Calculated properties

tetragonal Rh2CoSn(100) surface (I4/mmm, tetragonal), 8.0 Å thick; DFT-PBEsol; average nearest-neighbor distance ⟨d_NN⟩ 2.619 Å; film thickness measured between the outermost atomic centers 6.274 Å; shortest interatomic distance 2.580 Å
tetragonal Ru3RhAl4(110) surface (P4/mmm, tetragonal), 6.3 Å thick; DFT-r2SCAN; average nearest-neighbor distance ⟨d_NN⟩ 2.550 Å; film thickness measured between the outermost atomic centers 4.211 Å; shortest interatomic distance 2.534 Å
SrPdAgAs2 (P4/nmm), (100) surface, 8.8 Å film; DFT-r2SCAN; average nearest-neighbor distance ⟨d_NN⟩ 2.666 Å; film thickness measured between the outermost atomic centers 7.027 Å; shortest interatomic distance 2.430 Å
Ir2NiGe4, (001) thin film, ≈11-Å-thick layer with the outermost Ir substituted by Co, indices in the ordered crystal's lattice basis; DFT-PBEsol; average nearest-neighbor distance ⟨d_NN⟩ 2.347 Å; vertical distance between the top and bottom atoms 8.404 Å; shortest interatomic distance between a substituted site and the remainder of the film 2.288 Å
trigonal CrTi2MoN4(11-20) surface (P3m1, trigonal), 5.6 Å thick; DFT-PBEsol; average nearest-neighbor distance ⟨d_NN⟩ 1.967 Å; film thickness measured between the outermost atomic centers 4.113 Å; shortest interatomic distance 1.872 Å
CaMg2Cu4, (100) film, about 8 Å thick (on the ordered crystal's own axes), with Ag for the outermost Cu; DFT-PBEsol; average nearest-neighbor distance ⟨d_NN⟩ 2.684 Å; vertical distance between the top and bottom atoms 6.427 Å; shortest interatomic distance between a substituted site and the remainder of the film 2.680 Å
FrLiMgTe2 (I-4m2), (100) surface, 6.9 Å film; DFT-HSE06; average nearest-neighbor distance ⟨d_NN⟩ 2.922 Å; film thickness measured between the outermost atomic centers 4.914 Å; shortest interatomic distance 2.579 Å
Mo3Cr4 (I4/mmm), (110) surface, 6.3 Å film; DFT-r2SCAN; average nearest-neighbor distance ⟨d_NN⟩ 2.450 Å; film thickness measured between the outermost atomic centers 4.296 Å; shortest interatomic distance 2.360 Å
trigonal HgZn2Te3(11-20) surface (P3m1, trigonal), 8.8 Å thick; DFT-r2SCAN; average nearest-neighbor distance ⟨d_NN⟩ 2.637 Å; film thickness measured between the outermost atomic centers 7.610 Å; shortest interatomic distance 2.590 Å
tetragonal VW8(100) surface (I4/mmm, tetragonal), 18.8 Å thick; DFT-r2SCAN; average nearest-neighbor distance ⟨d_NN⟩ 2.661 Å; film thickness measured between the outermost atomic centers 17.05 Å; shortest interatomic distance 2.519 Å
tetragonal Sc3RhAu2(101) surface (P4/mmm, tetragonal), 9.4 Å thick; DFT-r2SCAN; average nearest-neighbor distance ⟨d_NN⟩ 2.738 Å; film thickness measured between the outermost atomic centers 8.338 Å; shortest interatomic distance 2.548 Å
SrMgGa4, (10-10) thin film, ≈12-Å-thick layer with the outermost Ga substituted by Al, indices in the ordered crystal's lattice basis; DFT-PBEsol; average nearest-neighbor distance ⟨d_NN⟩ 2.794 Å; vertical distance between the top and bottom atoms 10.46 Å; shortest interatomic distance between a substituted site and the remainder of the film 2.609 Å